Calculated properties

Formula, Theory, Remark, Result
BaCu gate electrode on a-SiO2, DFT (r2SCAN), a learned potential made the glass, effective work function 2.96 eV; work function of the parted electrode 2.29 eV; unrelaxed work of separation 2.60 J/m²
Y3Au gate electrode on a-HfO2, DFT (r2SCAN), a learned potential made the glass; this method failed a lab check: effective work function on HfO₂, effective work function 3.23 eV
Y3Ir on amorphous HfO2, DFT (r2SCAN), a learned potential made the glass; this method failed a lab check: effective work function on HfO₂, effective work function 3.29 eV
Sr3Pt gate electrode on a-HfSiO4, DFT (r2SCAN), a learned potential made the glass; this method failed a lab check: effective work function on HfO₂, effective work function 3.64 eV
AlMg gate electrode on a-Al2O3, DFT (r2SCAN), a learned potential made the glass; this method failed a lab check: effective work function on HfO₂, effective work function 3.48 eV
Sb3Ba gate electrode on a-SiO2, DFT (r2SCAN), a learned potential made the glass, effective work function 3.21 eV; work function of the parted electrode 2.28 eV; unrelaxed work of separation 0.804 J/m²
Ag on amorphous Al2O3, DFT (r2SCAN), a learned potential made the glass; this method failed a lab check: effective work function on HfO₂, effective work function 4.10 eV
AuOs gate electrode on a-Al2O3, DFT (r2SCAN), a learned potential made the glass; this method failed a lab check: effective work function on HfO₂, effective work function 4.73 eV
Ni gate electrode on a-HfSiO4, DFT (r2SCAN), a learned potential made the glass; this method failed a lab check: effective work function on HfO₂, effective work function 4.46 eV
IrPt gate electrode on a-HfO2, DFT (r2SCAN), a learned potential made the glass; this method failed a lab check: effective work function on HfO₂, effective work function 5.09 eV
CaIr gate electrode on a-HfO2, DFT (r2SCAN), a learned potential made the glass; this method failed a lab check: effective work function on HfO₂, effective work function 3.36 eV
HfLa gate electrode on a-HfSiO4, DFT (r2SCAN), a learned potential made the glass; this method failed a lab check: effective work function on HfO₂, effective work function 3.72 eV
CdPt gate electrode on a-Al2O3, DFT (r2SCAN), a learned potential made the glass; this method failed a lab check: effective work function on HfO₂, effective work function 4.43 eV
PtV gate electrode on a-ZrO2, DFT (r2SCAN), a learned potential made the glass; this method failed a lab check: effective work function on HfO₂, effective work function 4.30 eV
Mg3Be gate electrode on a-HfSiO4, DFT (r2SCAN), a learned potential made the glass; this method failed a lab check: effective work function on HfO₂, effective work function 3.72 eV
Pt3Si gate electrode on a-HfO2, DFT (r2SCAN), a learned potential made the glass; this method failed a lab check: effective work function on HfO₂, effective work function 4.83 eV
Ti3Zr gate electrode on a-Al2O3, DFT (r2SCAN), a learned potential made the glass; this method failed a lab check: effective work function on HfO₂, effective work function 3.60 eV
BiRu gate electrode on a-Al2O3, DFT (r2SCAN), a learned potential made the glass; this method failed a lab check: effective work function on HfO₂, effective work function 4.24 eV
CaTa gate electrode on a-Al2O3, DFT (r2SCAN), a learned potential made the glass; this method failed a lab check: effective work function on HfO₂, effective work function 3.25 eV
IrSr on amorphous HfO2, DFT (r2SCAN), a learned potential made the glass; this method failed a lab check: effective work function on HfO₂, effective work function 3.31 eV
Ca gate electrode on a-Al2O3, DFT (r2SCAN), a learned potential made the glass; this method failed a lab check: effective work function on HfO₂, effective work function 3.26 eV
IrNi on amorphous HfO2, DFT (r2SCAN), a learned potential made the glass; this method failed a lab check: effective work function on HfO₂, effective work function 4.58 eV
AlMo gate electrode on a-Al2O3, DFT (r2SCAN), a learned potential made the glass; this method failed a lab check: effective work function on HfO₂, effective work function 3.71 eV
BaTa gate electrode on a-Al2O3, DFT (r2SCAN), a learned potential made the glass; this method failed a lab check: effective work function on HfO₂, effective work function 3.26 eV